Calculated properties

r²SCAN gives Ba2VS4 in Pnma a particle sphericity from the Wulff construction of 0.90.